Calculated properties

Formula  Space group  Functional  Remark  Result
BiMg$_{2}$SbO$_{6}$  R$\bar{3}$  r2SCAN+D3(BJ)  -  lowest zone-centre optic mode frequency (negative when imaginary) 102.5 cm^-1; direction-averaged optical dielectric constant 4.145; directionally averaged long-wavelength refractive index 2.036; birefringence Δn (n$_{e}$ − n$_{o}$) 0.182
B$_{4}$Al$_{3}$NP$_{6}$  R3m  r²SCAN  -  E$_{f}$ -0.4 eV atom⁻¹
SnTaZrSe$_{6}$  P3m1  rVV10  -  mean atomic volume 25 Å3/atom
SnGaAu$_{2}$Sr  Imm2  HSE  without LO-TO splitting  highest optical phonon frequency at Γ 208 cm^-1
InHgMoF$_{6}$  P312  evGW0@r2SCAN  doubtful  calculated band-gap energy 3.7 eV
spinel zinc gallate  -  WC  -  mean atomic volume 11 Å3/atom
MgRuPtAl  F-43m  PBEsol+DMFT  -  calculated band-gap energy 0.0 eV
KScTe2  P63/mmc  HSE  without LO-TO splitting  highest optical phonon frequency at Γ 255 cm^-1